Simulation summary

r2SCAN+rVV10 gives SrF2(110) (Fm-3m)/FeCo(110) (Pm-3m) (remark: an idealized interface; this method failed its lab check) an inverse interface capacitance with relaxed ions of -2.9 m²/F and an added equivalent oxide thickness with relaxed ions of -1.0 Å.

r2SCAN+rVV10 predicts that ZrO2(100) (P4_2/nmc) (distorted by relaxation)/Au(110) (Fm-3m) (remark: it rests on a soft mode; an idealized interface; this method failed its lab check) has an inverse interface capacitance with relaxed ions of 3.2 m²/F and an added equivalent oxide thickness with relaxed ions of 1.1 Å.

r2SCAN+rVV10 predicts that Ga2O3(0001) (R-3c)/Al(111) (Fm-3m) (remark: an idealized interface; this method failed its lab check) has an inverse interface capacitance with relaxed ions of 0.0 m²/F and an added equivalent oxide thickness with relaxed ions of 0.0 Å.

r2SCAN+rVV10 gives HfZrO4(001) (P-1)/Rh(100) (Fm-3m) (remark: an idealized interface; this method failed its lab check) an inverse interface capacitance with relaxed ions of 0.6 m²/F and an added equivalent oxide thickness with relaxed ions of 0.2 Å.

r2SCAN+rVV10 predicts that SrZrO3(010) (Pnma)/MoN(10-10) (P6_3mc) (remark: it rests on a soft mode; an idealized interface; this method failed its lab check) has an inverse interface capacitance with relaxed ions of 1.2 m²/F and an added equivalent oxide thickness with relaxed ions of 0.4 Å.

r2SCAN+rVV10 predicts that Fm-3m BaF2(110) on Fm-3m TiN(100) (remark: an idealized interface; this method failed its lab check) has an inverse interface capacitance with relaxed ions of -1.2 m²/F and an added equivalent oxide thickness with relaxed ions of -0.4 Å.

r2SCAN+rVV10 predicts that LaLuO3(100) (Pnma)/Fe(110) (Im-3m) (remark: an idealized interface; this method failed its lab check) has an inverse interface capacitance with relaxed ions of -1.4 m²/F and an added equivalent oxide thickness with relaxed ions of -0.5 Å.

r2SCAN+rVV10 predicts that Mg(OH)2(0001) (P-3m1)/TiN(100) (Fm-3m) (remark: an idealized interface; this method failed its lab check) has an inverse interface capacitance with relaxed ions of -4.1 m²/F and an added equivalent oxide thickness with relaxed ions of -1.4 Å.

r2SCAN+rVV10 gives Al2O3(01-12) (R-3c)/NbN(100) (Fm-3m) (remark: an idealized interface; this method failed its lab check) an inverse interface capacitance with relaxed ions of -1.1 m²/F and an added equivalent oxide thickness with relaxed ions of -0.4 Å.

r2SCAN+rVV10 gives ZrO2(100) (P4_2/nmc) (distorted by relaxation)/CoSi2(110) (Fm-3m), which rearranged (remark: it rests on a soft mode; an idealized interface; this method failed its lab check) an inverse interface capacitance with relaxed ions of 0.9 m²/F and an added equivalent oxide thickness with relaxed ions of 0.3 Å.

r2SCAN+rVV10 predicts that Pmc21 AlGaN2(010) on I4/mmm WSi2(001) (remark: an idealized interface; this method failed its lab check) has an inverse interface capacitance with relaxed ions of 0.4 m²/F and an added equivalent oxide thickness with relaxed ions of 0.1 Å.

r2SCAN+rVV10 gives P4/nmm LaOBr(001) on Im-3m Ta(110) (remark: an idealized interface; this method failed its lab check) an inverse interface capacitance with relaxed ions of -1.2 m²/F and an added equivalent oxide thickness with relaxed ions of -0.4 Å.

r2SCAN+rVV10 predicts that BN(110) (F-43m)/Ti(0001) (P6_3/mmc) (remark: an idealized interface; this method failed its lab check) has an inverse interface capacitance with relaxed ions of -1.8 m²/F and an added equivalent oxide thickness with relaxed ions of -0.6 Å.

r2SCAN+rVV10 gives HfO2(110) (Pca2_1)/RuAl(110) (Pm-3m) (remark: an idealized interface; this method failed its lab check) an inverse interface capacitance with relaxed ions of 0.5 m²/F and an added equivalent oxide thickness with relaxed ions of 0.2 Å.

r2SCAN+rVV10 predicts that Pm-3m BaZrO3(100) on Fm-3m Ag(100) (remark: it rests on a soft mode; an idealized interface; this method failed its lab check) has an inverse interface capacitance with relaxed ions of 1.6 m²/F and an added equivalent oxide thickness with relaxed ions of 0.5 Å.

r2SCAN+rVV10 predicts that Y2SiO5(11-1) (C2/c)/Pd(111) (Fm-3m) (remark: an idealized interface; this method failed its lab check) has an inverse interface capacitance with relaxed ions of 0.1 m²/F and an added equivalent oxide thickness with relaxed ions of 0.0 Å.

r2SCAN+rVV10 gives Si3N4(10-10) (P6_3/m)/WC(10-11) (P-6m2) (remark: an idealized interface; this method failed its lab check) an inverse interface capacitance with relaxed ions of -0.9 m²/F and an added equivalent oxide thickness with relaxed ions of -0.3 Å.

r2SCAN+rVV10 gives HfZrO4(110) (P-1)/Ir(111) (Fm-3m) (remark: an idealized interface; this method failed its lab check) an inverse interface capacitance with relaxed ions of 0.5 m²/F and an added equivalent oxide thickness with relaxed ions of 0.2 Å.

r2SCAN+rVV10 predicts that Pm-3m LaAlO3(110) on Fm-3m TiN(100) (remark: an idealized interface; this method failed its lab check) has an inverse interface capacitance with relaxed ions of -0.8 m²/F and an added equivalent oxide thickness with relaxed ions of -0.3 Å.

r2SCAN+rVV10 predicts that P-3m1 La2O3(0001) on Im-3m Ta(111) (remark: an idealized interface; this method failed its lab check) has an inverse interface capacitance with relaxed ions of -0.4 m²/F and an added equivalent oxide thickness with relaxed ions of -0.1 Å.

r2SCAN+rVV10 gives La2O3(110) (Ia-3)/W(110) (Im-3m) (remark: carriers leaked into the film; an idealized interface; this method failed its lab check) an inverse interface capacitance with relaxed ions of -0.6 m²/F and an added equivalent oxide thickness with relaxed ions of -0.2 Å.

r2SCAN+rVV10 gives Cmc21 Si2N2O(110) on P63/mmc Ru(0001) (remark: an idealized interface; this method failed its lab check) an inverse interface capacitance with relaxed ions of -1.3 m²/F and an added equivalent oxide thickness with relaxed ions of -0.5 Å.